Computed values

r²SCAN on HSE06 geometries predicts that substitutional Sn neighboring substitutional Mg in cubic diamond (carbon) (charge +2, spin 1, about C3v symmetry, nucleus: C with 4 C at 1.50 to 1.55 Å, 1.5 Å from the atom with the most spin, mean of 3 alike) (remark: probably depends on the cell's size; in a test radical the isotropic part was over 25% off the all-electron value) has an isotropic ¹³C hyperfine coupling a of -4.00 MHz and an axial ¹³C hyperfine coupling b (A∥ = a + 2b) of 0.72 MHz. HSE06 hybrid DFT gives antisite Si on the C sublattice neighboring antisite C on the Si sublattice in 4H-silicon carbide (space group P63mc) (4H polytype, charge +1, spin 1/2, on the hexagonal site of C and the quasi-cubic site of Si, about Cs symmetry, nucleus: C with 1 C at 1.65 Å and 3 Si at 1.90 to 1.96 Å, 2.71 Å from the atom with the most spin, mean of 2 alike) an isotropic ¹³C hyperfine coupling a of 3.92 MHz, an axial ¹³C hyperfine coupling b (A∥ = a + 2b) of 1.36 MHz, a net spin on the atom (in its Voronoi cell) of 0.011 electrons, a net s spin on the atom (in its PAW sphere) of 0.001 electrons and a net p spin on the atom (in its PAW sphere) of 0.006 electrons.